Within r2SCAN, an O atom (bonded to 1 Ga and 2 Zn; 3.25 Å from the defect) at an O vacancy holding one H (charge -1; as H on metal; the missing O was bonded to 2 In and 2 Zn; nearest metals Zn at 1.9 Å, In at 2.0 Å, In at 2.5 Å, Zn at 2.8 Å and In at 3.5 Å) in amorphous InGaZnO₄ cooled from the melt at 270 K/ps (remark: not checked against measurements; a learned potential made the glass; metals trap two of the electrons, and in HSE06 such forms are almost never as stable as charge +1; includes a lasting rearrangement of the glass; without the cell's charged background, about 0.2 eV higher per unit of positive charge; with the core hole its sign may differ) is found to have an O 1s XPS binding energy shift (initial-state approximation) referenced to the mean of all O sites in the defect-free film of -0.67 eV and an initial-state O 1s core-level shift (CLS) from the same atom's binding energy in the pristine structure of -0.12 eV.